Computed values

Pb6PAs3 in R-3m, No. 166 (+1% biaxial strain in the (0001) plane) was studied in PBE, where its cell volume per atom equals 34.2 Å³ per atom. Within PBEsol, Ta3Al3C5 in P63/mmc, No. 194 is found to have a cell volume per atom of 11.0 Å³ per atom.